Relaxed structures from a DFT study of a vacancy of Zn in ZnTe (F-43m)

They can include metastable forms and reference structures, such as a clean host or a free molecule. Learned potentials proposed many of the starting structures, and made any amorphous part.

A periodic cell (Te128Zn127, charge -2), relaxed in HSE06:
255
Lattice="-12.2927 12.2927 12.2927 12.2927 -12.2927 12.2927 12.2927 12.2927 -12.2927" pbc="T T T"
Zn 12.295 9.214 -9.208
Zn 9.226 12.288 -9.21
Te 13.829 7.684 -7.671
Te 10.761 10.755 -7.674
Te 7.688 13.825 -7.677
Zn 12.286 6.141 -6.135
Zn 9.226 9.209 -6.138
Zn 6.155 12.287 -6.14
Te 13.828 4.612 -4.607
Te 4.611 7.681 -4.61
Te 10.757 7.683 -4.607
Te 7.691 10.755 -4.603
Te 4.612 13.827 -4.608
Zn 12.286 3.084 -3.079
Zn 9.23 6.14 -3.079
Zn 6.157 9.213 -3.07
Zn 3.077 12.291 -3.072
Zn 6.156 15.358 -3.068
Zn 18.413 3.103 -3.048
Zn 15.275 6.213 -3.007
Zn 12.357 9.13 -3.006
Zn 9.249 12.269 -3.047
Te 13.83 1.548 -1.536
Te 19.97 1.544 -1.534
Te 4.61 4.608 -1.539
Te 10.758 4.612 -1.536
Te 16.897 4.642 -1.531
Te 7.694 7.683 -1.536
Te 4.614 10.754 -1.535
Te 10.787 10.75 -1.53
Te 1.536 13.83 -1.538
Te 7.691 13.824 -1.533
Te 4.611 16.901 -1.537
Te 1.538 19.976 -1.54
Te 13.926 7.781 -1.438
Zn 12.358 6.212 -0.089
Zn 0.001 -0.001 0.004
Zn 12.295 0.011 -0.007
Zn 18.436 0.011 0.006
Zn 3.073 3.073 -0.001
Zn 9.227 3.08 -0.012
Zn 15.366 3.116 -0.001
Zn 6.157 6.148 -0.007
Zn 3.073 9.219 -0.001
Zn 9.261 9.219 0.001
Zn 6.157 12.289 0.006
Zn 3.073 15.365 0.001
Zn 0.002 18.44 -0.003
Te 1.538 -1.538 1.541
Te 7.682 -1.536 1.537
Te 13.83 -1.532 1.535
Te 19.976 -1.536 1.538
Te -1.535 1.534 1.54
Te 4.61 1.536 1.537
Te 10.761 1.544 1.534
Te 16.901 1.547 1.536
Te 1.535 4.609 1.537
Te 7.691 4.615 1.534
Te 13.835 4.641 1.531
Te 4.614 7.684 1.534
Te 10.787 7.688 1.532
Te 1.532 10.754 1.534
Te 7.694 10.755 1.536
Te 4.611 13.829 1.538
Te 1.535 16.902 1.538
Te -1.536 19.974 1.538
Zn 12.318 3.103 3.048
Zn 9.25 6.17 3.048
Zn 15.456 6.212 3.007
Zn 12.358 9.309 3.009
Zn 6.142 -3.067 3.084
Zn 12.293 -3.07 3.072
Zn 3.078 -0.003 3.085
Zn 9.226 0.009 3.068
Zn 15.372 0.01 3.07
Zn 0.005 3.067 3.082
Zn 6.155 3.079 3.067
Zn 18.445 3.083 3.079
Zn 3.076 6.147 3.071
Zn -0.011 9.213 3.069
Zn 6.157 9.224 3.069
Zn 3.069 12.291 3.072
Zn 9.229 12.298 3.08
Zn -0.01 15.358 3.068
Zn 6.141 15.372 3.084
Zn 3.066 18.442 3.085
Te 7.677 -4.608 4.618
Te 13.827 -4.611 4.61
Te 4.608 -1.538 4.621
Te 10.758 -1.534 4.607
Te 16.903 -1.536 4.61
Te 1.538 1.532 4.618
Te 7.688 1.542 4.605
Te 13.832 1.544 4.604
Te -1.533 4.605 4.614
Te 4.613 4.611 4.607
Te 10.765 4.618 4.6
Te 16.903 4.611 4.607
Te 1.535 7.682 4.609
Te 7.691 7.684 4.604
Te 13.835 7.688 4.578
Te -1.544 10.754 4.603
Te 4.611 10.757 4.609
Te 10.757 10.755 4.609
Te 1.534 13.827 4.608
Te 7.678 13.833 4.616
Te -1.541 16.898 4.606
Te 4.607 16.908 4.618
Zn 15.366 -3.074 6.147
Zn 12.298 0.009 6.139
Zn 9.232 3.085 6.133
Zn 15.378 3.081 6.138
Zn 6.155 6.151 6.139
Zn 12.318 6.17 6.116
Zn -3.081 9.209 6.138
Zn 3.073 9.22 6.145
Zn 9.227 9.229 6.139
Zn -0.01 12.288 6.139
Zn -3.085 15.354 6.134
Zn 6.12 -6.121 6.178
Zn 12.283 -6.142 6.153
Zn 3.072 -3.072 6.19
Zn 9.211 -3.061 6.154
Zn 0.024 -0.024 6.178
Zn 6.152 0.007 6.156
Zn -3.061 3.061 6.158
Zn 3.084 3.067 6.154
Zn 0.004 6.138 6.152
Zn 6.141 12.301 6.153
Zn 3.061 15.374 6.155
Te 7.673 -7.675 7.692
Te 13.825 -7.682 7.685
Te 4.603 -4.604 7.715
Te 10.747 -4.608 7.688
Te 1.541 -1.541 7.716
Te 7.68 -1.536 7.684
Te 13.828 -1.535 7.682
Te -1.529 1.528 7.693
Te 4.61 1.536 7.684
Te 10.76 1.542 7.677
Te -4.605 4.604 7.687
Te 1.538 4.603 7.687
Te 7.688 4.613 7.677
Te 13.832 4.615 7.675
Te -1.536 7.68 7.684
Te 4.611 7.682 7.682
Te 10.762 7.684 7.675
Te -4.616 10.754 7.674
Te 1.535 10.757 7.682
Te 7.681 10.758 7.685
Te -1.542 13.826 7.678
Te 4.607 13.837 7.688
Te 10.75 13.833 7.687
Te -4.614 16.898 7.678
Zn 12.283 -9.214 9.224
Zn 9.188 -6.122 9.244
Zn 15.362 -6.146 9.22
Zn 12.281 -3.068 9.222
Zn 9.209 0.006 9.212
Zn 0.025 3.044 9.245
Zn 6.152 3.063 9.213
Zn 12.298 3.08 9.21
Zn -3.067 6.137 9.224
Zn 3.078 6.136 9.222
Zn 15.372 6.149 9.209
Zn 9.226 6.151 9.21
Zn -6.15 9.213 9.208
Zn 0 9.216 9.22
Zn 6.145 9.222 9.22
Zn 12.296 9.224 9.209
Zn -3.081 12.288 9.21
Zn 3.066 12.304 9.222
Zn 9.212 12.3 9.225
Zn -6.151 15.358 9.209
Zn 6.079 -2.982 9.285
Zn 3.162 -0.064 9.285
Te 10.747 -7.679 10.757
Te 7.65 -4.604 10.761
Te 13.824 -4.609 10.757
Te 10.744 -1.538 10.756
Te 1.541 1.505 10.762
Te 7.681 1.535 10.755
Te -1.532 4.602 10.759
Te 4.608 4.599 10.756
Te 10.759 4.612 10.753
Te -4.611 7.681 10.755
Te 1.537 7.679 10.757
Te 7.683 7.682 10.755
Te -7.685 10.754 10.751
Te -1.538 10.757 10.754
Te 4.608 10.76 10.757
Te 10.756 10.757 10.755
Te -4.612 13.827 10.753
Te 4.512 -1.632 10.852
Zn 6.08 -0.064 12.202
Zn 9.212 -9.213 12.304
Zn 12.281 -6.144 12.298
Zn 9.177 -3.074 12.292
Zn 12.281 -0.004 12.286
Zn 3.072 3.032 12.293
Zn -3.066 3.066 12.306
Zn 9.212 3.066 12.28
Zn -6.148 6.147 12.297
Zn 0.002 6.136 12.299
Zn 6.143 6.135 12.287
Zn -9.22 9.219 12.293
Zn -3.074 9.219 12.292
Zn 3.072 9.22 12.292
Zn 9.22 9.219 12.293
Zn -6.148 12.291 12.288
Zn 6.081 -6.081 12.383
Zn 0.064 -0.065 12.383
Te 4.513 -4.513 13.732
Te 1.632 -1.632 13.734
Te 7.681 -7.682 13.83
Te 10.745 -4.61 13.828
Te 7.651 -1.542 13.822
Te -1.536 1.534 13.831
Te 4.603 1.505 13.824
Te 10.748 1.531 13.826
Te -4.612 4.612 13.833
Te 1.536 4.599 13.829
Te 7.678 4.603 13.827
Te -7.685 7.684 13.834
Te -1.538 7.682 13.831
Te 4.607 7.679 13.828
Zn 6.082 -3.164 15.3
Zn 2.983 -0.065 15.302
Zn 9.188 -0.025 15.34
Zn 6.121 3.043 15.34
Zn 9.209 -6.152 15.372
Zn -0.007 3.063 15.373
Zn 3.066 6.136 15.363
Zn 9.213 6.138 15.361
Zn -3.081 6.152 15.376
Zn 6.145 9.216 15.365
Te 7.682 -4.61 16.901
Te 4.604 -1.543 16.87
Te 1.535 1.535 16.902
Te 7.674 1.528 16.893
Te -1.543 4.613 16.908
Te 4.607 4.602 16.897
Te 7.681 7.681 16.901
Zn 6.153 -6.153 18.428
Zn 3.073 -3.074 18.397
Zn -0.007 0.005 18.429
Zn 6.121 -0.025 18.407
Zn 3.061 3.066 18.431
Zn 6.142 6.137 18.432
Zn -3.086 3.084 18.452
Te 4.608 -4.61 19.964
Te 1.537 -1.538 19.965
Te 4.607 1.531 19.967
Zn 3.067 -0.004 21.5
Te 1.535 1.536 23.047

A periodic cell (Te128Zn127), relaxed in DD-r2SCAN (12.7% exact exchange):
255
Lattice="-12.2229 12.2229 12.2229 12.2229 -12.2229 12.2229 12.2229 12.2229 -12.2229" pbc="T T T"
Zn 12.232 9.175 -9.157
Zn 9.182 12.224 -9.159
Te 13.756 7.655 -7.62
Te 10.711 10.703 -7.617
Te 7.651 13.748 -7.627
Zn 12.222 6.115 -6.111
Zn 9.172 9.166 -6.106
Zn 6.119 12.224 -6.096
Te 7.629 4.594 -4.592
Te 10.702 7.645 -4.576
Te 16.802 7.592 -4.616
Te 4.579 7.66 -4.573
Te 7.661 10.703 -4.567
Te 4.588 13.749 -4.571
Zn 6.108 3.065 -3.055
Zn 9.167 6.115 -3.055
Zn 15.278 6.082 -3.068
Zn 6.111 15.288 -3.052
Zn 6.121 9.175 -3.046
Zn 12.233 9.169 -3.045
Zn 3.053 12.226 -3.045
Zn 9.173 12.218 -3.006
Te 1.536 1.532 -1.53
Te 4.585 4.596 -1.529
Te 10.68 4.566 -1.535
Te 16.809 4.568 -1.53
Te 13.736 7.593 -1.542
Te 7.658 7.655 -1.522
Te 4.584 10.695 -1.522
Te 10.762 10.737 -1.5
Te 1.525 13.755 -1.519
Te 7.638 13.756 -1.521
Te 4.585 16.819 -1.53
Zn 0.01 0.003 -0.002
Zn 6.1 0.003 0.003
Zn 12.216 0.003 0.002
Zn 18.341 0.003 -0.002
Zn 9.155 3.046 0.003
Zn 15.278 3.046 0
Zn 3.055 3.067 0
Zn 6.119 6.122 0.001
Zn 12.21 6.082 0
Zn 18.346 6.082 0
Zn 15.278 9.076 0
Zn 3.055 9.16 0
Zn 9.199 9.191 0.003
Zn 6.112 12.218 0.004
Zn 9.187 15.236 0.021
Zn 3.055 15.29 0
Zn 3.055 21.383 0
Te 1.533 -1.528 1.529
Te 7.627 -1.517 1.534
Te 13.748 -1.514 1.531
Te 19.871 -1.517 1.536
Te -1.516 1.527 1.533
Te 4.574 1.532 1.53
Te 10.684 1.527 1.533
Te 16.811 1.526 1.533
Te 1.525 4.596 1.53
Te 7.619 4.567 1.529
Te 13.748 4.569 1.531
Te 19.876 4.567 1.535
Te 4.587 7.64 1.532
Te 10.662 7.593 1.524
Te 16.82 7.593 1.543
Te 1.527 10.695 1.523
Te 7.654 10.702 1.525
Te 4.585 13.755 1.519
Te 1.526 16.819 1.53
Te -1.518 19.883 1.524
Te 13.7 10.494 1.579
Zn 18.324 -3.048 3.046
Zn -0.01 9.175 3.046
Zn 3.058 12.226 3.045
Zn 9.2 12.234 3.038
Zn 6.127 15.274 3.041
Zn 6.107 -3.05 3.066
Zn 12.216 -3.038 3.062
Zn 3.06 -0.005 3.057
Zn 9.152 0.008 3.068
Zn 15.276 0.003 3.063
Zn 12.216 3.049 3.063
Zn 18.34 3.048 3.062
Zn 0.003 3.065 3.056
Zn 6.096 3.051 3.072
Zn -3.057 6.115 3.056
Zn 3.061 6.11 3.065
Zn 9.139 6.084 3.064
Zn 15.278 6.082 3.068
Zn 12.155 9.053 3.123
Zn 6.121 9.173 3.052
Zn 0 15.288 3.052
Zn 3.056 18.345 3.064
Te 7.638 -4.582 4.581
Te 13.747 -4.557 4.59
Te 19.86 -4.574 4.582
Te 4.58 -1.521 4.599
Te 10.689 -1.513 4.589
Te 16.814 -1.517 4.593
Te 1.534 1.534 4.582
Te 7.624 1.528 4.601
Te 13.746 1.527 4.594
Te -1.519 4.594 4.592
Te 4.577 4.581 4.605
Te 10.689 4.576 4.589
Te 16.813 4.567 4.598
Te 7.636 7.64 4.583
Te 13.755 7.593 4.617
Te 1.531 7.661 4.574
Te -1.551 10.703 4.567
Te 4.589 10.706 4.572
Te 10.69 10.684 4.588
Te 1.522 13.75 4.571
Te 7.656 13.751 4.569
Te -1.537 16.817 4.574
Te 4.584 16.79 4.563
Zn 12.222 -6.099 6.099
Zn 18.318 -6.084 6.12
Zn 9.172 -3.056 6.106
Zn 3.058 -3.032 6.144
Zn 15.271 -3.038 6.114
Zn 0.049 -0.005 6.118
Zn 6.093 0.011 6.145
Zn 12.21 0.008 6.127
Zn 3.076 3.013 6.132
Zn 15.275 3.046 6.124
Zn -3.058 3.067 6.11
Zn 9.157 3.059 6.121
Zn -6.112 6.115 6.111
Zn 0.015 6.139 6.104
Zn 6.111 6.124 6.124
Zn 12.214 6.084 6.14
Zn -3.062 9.166 6.106
Zn 3.063 9.185 6.11
Zn 9.161 9.167 6.117
Zn -0.009 12.224 6.096
Zn 6.123 12.231 6.096
Zn -3.054 15.29 6.114
Zn 3.058 15.269 6.1
Zn 6.119 18.307 6.084
Te 10.698 -4.582 7.641
Te 7.643 -1.539 7.635
Te -4.575 4.594 7.649
Te 1.597 4.641 7.634
Te 7.642 4.595 7.637
Te -1.526 7.649 7.641
Te 10.696 7.64 7.642
Te 4.587 7.666 7.633
Te -4.6 10.703 7.617
Te 1.52 10.706 7.63
Te 7.644 10.71 7.634
Te -1.541 13.748 7.627
Te 4.588 13.75 7.629
Te 1.52 16.789 7.625
Te 7.644 16.799 7.634
Te 1.555 -1.486 7.707
Te 13.745 -1.517 7.651
Te -1.511 1.517 7.656
Te 4.586 1.525 7.7
Te 10.677 1.528 7.655
Te 13.75 4.567 7.66
Zn -0.275 3.424 8.893
Zn 6.178 -3.17 9.1
Zn 9.195 -6.138 9.159
Zn 15.272 -6.113 9.158
Zn 12.212 -3.05 9.172
Zn 9.133 0.011 9.185
Zn 12.207 3.051 9.182
Zn 6.062 3.175 9.216
Zn -3.064 6.139 9.183
Zn 9.154 6.124 9.167
Zn 15.278 6.122 9.159
Zn -6.122 9.175 9.158
Zn 0.01 9.175 9.177
Zn 6.117 9.185 9.161
Zn 12.227 9.173 9.157
Zn -3.072 12.224 9.159
Zn 3.057 12.226 9.16
Zn 9.182 12.231 9.155
Zn -0.007 15.271 9.161
Zn 6.118 15.272 9.161
Zn 3.147 -0.051 9.296
Zn 3.164 6.132 9.26
Te 4.634 -1.729 10.644
Te 10.715 -7.655 10.695
Te 7.672 -4.63 10.699
Te 13.746 -4.583 10.692
Te 10.68 -1.521 10.698
Te 7.578 1.525 10.692
Te 10.673 4.581 10.701
Te 13.747 7.64 10.691
Te -4.594 7.66 10.699
Te 1.53 7.657 10.698
Te 7.645 7.666 10.691
Te -7.645 10.695 10.694
Te -1.538 10.706 10.688
Te 4.586 10.708 10.692
Te 10.707 10.706 10.689
Te -4.597 13.75 10.69
Te 1.523 13.749 10.691
Te 7.649 13.75 10.691
Te 4.504 4.533 10.774
Te -1.533 4.641 10.765
Te 2.059 1.445 11.227
Zn 5.982 -0.051 12.131
Zn 6.018 6.132 12.114
Zn 9.179 -9.176 12.22
Zn 12.214 -6.1 12.223
Zn 9.134 -3.032 12.221
Zn 12.221 -0.005 12.219
Zn 9.146 3.013 12.202
Zn -6.102 6.11 12.229
Zn 12.213 6.11 12.217
Zn -3.058 9.185 12.23
Zn 3.055 9.179 12.223
Zn 9.169 9.185 12.216
Zn 0.129 -0.051 12.315
Zn 0.092 6.132 12.332
Te 4.051 1.445 13.219
Te 10.675 -4.568 13.746
Te 7.571 -1.485 13.723
Te 10.696 1.534 13.744
Te 1.606 4.533 13.672
Te -4.563 4.581 13.745
Te 7.644 4.641 13.681
Te 4.58 7.657 13.748
Te -1.468 1.525 13.754
Te -7.636 7.64 13.755
Te -1.535 7.666 13.754
Zn 2.963 -0.051 15.15
Zn 9.161 -0.005 15.23
Zn 0.049 3.175 15.229
Zn 2.946 6.132 15.186
Zn 6.101 -3.053 15.268
Zn -3.043 6.124 15.279
Zn 9.175 6.139 15.263
Zn 6.385 3.424 15.553
Te 4.555 -1.485 16.739
Te 1.524 1.525 16.746
Te 7.632 -4.577 16.8
Te 7.622 1.517 16.79
Te -1.531 4.595 16.809
Te 4.513 4.641 16.812
Zn 3.053 -3.032 18.302
Zn 0.018 0.011 18.301
Zn 6.062 -0.005 18.329
Zn 3.035 3.013 18.314
Zn -3.047 3.059 18.325
Te 4.578 -4.568 19.843
Te 1.53 -1.521 19.847
Te -1.513 1.528 19.845
Te 1.534 4.581 19.841
Te 4.576 1.534 19.864
Zn 3.051 -0.005 21.389
Zn 0.014 3.051 21.375

A periodic cell (Te128Zn127, charge -1, net moment 1 μB), relaxed in DD-r2SCAN (12.7% exact exchange):
255
Lattice="-12.2229 12.2229 12.2229 12.2229 -12.2229 12.2229 12.2229 12.2229 -12.2229" pbc="T T T"
Zn 12.224 9.165 -9.158
Zn 9.171 12.221 -9.16
Te 7.645 7.641 -7.632
Te 13.751 7.642 -7.631
Te 10.7 10.697 -7.629
Zn 12.218 6.111 -6.103
Zn 9.184 9.159 -6.094
Zn 6.118 12.221 -6.107
Te 7.637 4.583 -4.585
Te 4.586 7.639 -4.583
Te 10.714 7.643 -4.564
Te 7.649 10.697 -4.577
Zn 6.11 3.056 -3.058
Zn 12.217 3.065 -3.061
Zn 18.324 3.066 -3.052
Zn 3.055 6.113 -3.055
Zn 9.175 6.111 -3.06
Zn 6.12 9.165 -3.053
Zn 6.118 15.275 -3.053
Zn 3.058 18.334 -3.057
Zn 15.188 6.169 -3.016
Zn 12.306 9.087 -2.972
Zn 9.199 12.199 -3.031
Te 1.526 1.528 -1.527
Te 7.636 1.526 -1.528
Te 13.749 1.534 -1.528
Te 19.857 1.531 -1.527
Te 4.584 4.585 -1.526
Te 10.69 4.581 -1.53
Te 16.788 4.591 -1.548
Te 1.526 7.641 -1.527
Te 7.647 7.642 -1.527
Te 4.586 10.698 -1.53
Te 10.733 10.681 -1.514
Te 7.649 13.745 -1.53
Te 1.528 13.751 -1.528
Te 4.586 16.804 -1.527
Te 1.528 19.864 -1.528
Te 13.871 7.705 -1.406
Zn 12.261 6.169 -0.09
Zn 6.11 -0.001 0.001
Zn 12.224 0.006 -0.003
Zn 18.334 0.001 0.003
Zn 3.057 3.055 0.001
Zn 9.168 3.061 -0.005
Zn 15.278 3.077 0.001
Zn -0.002 6.111 0.003
Zn 6.119 6.115 -0.003
Zn 3.058 9.168 -0.001
Zn 9.198 9.164 0.004
Zn 6.12 12.221 0.003
Zn 3.056 15.278 0.002
Zn 0 18.335 0.001
Te 1.524 -1.525 1.531
Te 7.637 -1.529 1.529
Te 13.751 -1.527 1.527
Te 19.863 -1.528 1.532
Te 4.583 1.528 1.531
Te 10.693 1.528 1.527
Te 16.803 1.53 1.526
Te 1.527 4.582 1.532
Te 7.642 4.587 1.529
Te 13.729 4.591 1.511
Te 4.585 7.639 1.529
Te 10.72 7.641 1.526
Te 1.526 10.694 1.527
Te 7.647 10.694 1.526
Te -1.529 13.752 1.527
Te 4.585 13.75 1.528
Te 1.529 16.808 1.529
Te -1.528 19.862 1.531
Zn 12.225 3.066 3.046
Zn 18.327 3.064 3.049
Zn 9.187 6.131 3.037
Zn 15.235 6.14 3.027
Zn 12.261 9.257 2.999
Zn 6.107 -3.052 3.065
Zn 12.223 -3.056 3.055
Zn 18.337 -3.061 3.059
Zn 3.058 -0.002 3.065
Zn 9.167 0.002 3.055
Zn 15.281 0.001 3.056
Zn 0.001 3.052 3.063
Zn 6.115 3.06 3.055
Zn 3.06 6.108 3.059
Zn -0.002 9.164 3.056
Zn 6.119 9.171 3.052
Zn 3.055 12.222 3.055
Zn 9.175 12.227 3.057
Zn -0.003 15.278 3.055
Zn 6.11 15.283 3.061
Zn 3.052 18.338 3.065
Te 7.635 -4.584 4.587
Te 13.751 -4.585 4.583
Te 4.58 -1.529 4.592
Te 10.697 -1.527 4.581
Te 16.809 -1.528 4.586
Te 1.525 1.522 4.594
Te 7.639 1.53 4.583
Te 13.75 1.531 4.579
Te 19.859 1.535 4.582
Te -1.536 4.586 4.582
Te 4.582 4.577 4.591
Te 10.695 4.587 4.58
Te 16.796 4.606 4.561
Te 1.527 7.636 4.586
Te 7.642 7.639 4.58
Te 13.729 7.657 4.576
Te -1.531 10.695 4.579
Te 4.584 10.694 4.583
Te 10.69 10.697 4.586
Te 1.527 13.749 4.581
Te 7.637 13.753 4.584
Te -1.531 16.806 4.582
Te 4.584 16.81 4.587
Zn 6.091 -6.092 6.132
Zn 12.22 -6.111 6.112
Zn 3.059 -3.059 6.143
Zn 9.162 -3.05 6.113
Zn 15.279 -3.058 6.112
Zn 0.023 -0.024 6.144
Zn 6.111 0.005 6.12
Zn 12.223 0.003 6.11
Zn -3.049 3.048 6.119
Zn 3.064 3.038 6.13
Zn 9.169 3.061 6.107
Zn 15.274 3.067 6.1
Zn 0.001 6.104 6.116
Zn 6.115 6.113 6.107
Zn 12.225 6.121 6.101
Zn -3.068 9.171 6.1
Zn 3.057 9.166 6.113
Zn 9.168 9.172 6.107
Zn -0.004 12.222 6.11
Zn 6.11 12.225 6.112
Zn -3.061 15.276 6.107
Zn 3.05 15.284 6.113
Te 7.635 -7.636 7.64
Te 13.75 -7.637 7.642
Te 10.694 -4.582 7.638
Te 7.641 -1.526 7.635
Te 13.751 -1.527 7.639
Te -1.521 1.52 7.647
Te 10.697 1.531 7.637
Te 16.808 1.536 7.631
Te -4.586 4.586 7.632
Te 1.525 4.573 7.645
Te 7.639 4.585 7.638
Te 13.75 4.588 7.637
Te -1.537 7.638 7.631
Te 4.583 7.637 7.64
Te 10.693 7.641 7.64
Te -4.589 10.695 7.637
Te 1.526 10.695 7.639
Te 7.636 10.695 7.642
Te -1.532 13.748 7.637
Te -7.642 13.752 7.639
Te 4.581 13.751 7.638
Te 1.525 16.804 7.635
Te 4.581 -4.581 7.665
Te 1.541 -1.542 7.678
Te 4.579 1.508 7.66
Zn 12.219 -9.165 9.168
Zn 9.156 -6.102 9.17
Zn 12.216 -3.053 9.169
Zn 6.053 -2.966 9.207
Zn 9.157 0.005 9.162
Zn 15.279 0.004 9.164
Zn 0.024 3.023 9.192
Zn 6.111 3.047 9.163
Zn 12.223 3.058 9.164
Zn -3.052 6.104 9.17
Zn 3.057 6.102 9.17
Zn 9.167 6.112 9.165
Zn -6.112 9.164 9.166
Zn -0.004 9.166 9.164
Zn 6.11 9.167 9.168
Zn 12.224 9.17 9.161
Zn -3.058 12.222 9.164
Zn 3.052 12.229 9.169
Zn 9.164 12.226 9.168
Zn 3.135 -0.084 9.251
Te 10.692 -7.635 10.695
Te 7.631 -4.566 10.674
Te 10.688 -1.527 10.695
Te 1.541 1.489 10.709
Te 7.641 1.532 10.693
Te -1.523 4.573 10.693
Te 4.58 4.575 10.696
Te 10.697 4.586 10.695
Te -4.582 7.636 10.695
Te 1.524 7.636 10.692
Te 7.637 7.638 10.697
Te -7.641 10.694 10.694
Te -1.529 10.695 10.694
Te 4.581 10.696 10.696
Te 10.694 10.696 10.696
Te 4.517 -1.649 10.817
Zn 6.053 -0.039 12.133
Zn 12.219 -12.219 12.225
Zn 9.155 -9.156 12.219
Zn 6.082 -6.083 12.181
Zn 9.146 -3.056 12.224
Zn 12.216 -0.002 12.22
Zn -3.039 3.038 12.232
Zn 3.059 3.024 12.227
Zn 9.162 3.054 12.218
Zn -6.109 6.108 12.228
Zn 0.001 6.102 12.226
Zn 6.107 6.103 12.22
Zn -9.169 9.168 12.226
Zn -3.056 9.166 12.225
Zn 3.054 9.165 12.222
Zn 9.167 9.165 12.224
Zn 0.083 -0.084 12.303
Te 7.616 -7.617 13.741
Te 4.573 -4.573 13.741
Te 10.692 -4.581 13.749
Te 1.649 -1.65 13.685
Te 7.631 -1.507 13.734
Te -1.508 1.508 13.747
Te 4.581 1.502 13.749
Te -4.578 4.577 13.75
Te 1.528 4.575 13.748
Te 10.686 -10.687 13.753
Te 7.635 4.58 13.752
Te -7.639 7.639 13.753
Te -1.528 7.637 13.751
Te 4.583 7.637 13.751
Zn 2.965 -0.039 15.221
Zn 9.159 -6.105 15.272
Zn 6.082 -3.013 15.25
Zn 9.156 -0.003 15.269
Zn -0.005 3.047 15.28
Zn 6.091 3.035 15.259
Zn -3.061 6.113 15.284
Zn 3.051 6.103 15.275
Zn 9.162 6.107 15.278
Te 7.616 -4.574 16.785
Te 4.566 -1.507 16.799
Te 1.525 1.532 16.809
Te 7.635 1.528 16.803
Te -1.531 4.585 16.807
Te 4.583 4.58 16.803
Zn 6.104 -6.105 18.327
Zn 3.056 -3.056 18.314
Zn -0.006 0.005 18.325
Zn 6.101 -0.003 18.324
Zn -3.061 3.061 18.337
Zn 3.05 3.054 18.33
Zn 6.109 6.107 18.33
Te 4.581 -4.581 19.86
Te 1.527 -1.527 19.856
Te -1.532 1.531 19.865
Zn 3.052 -0.002 21.384
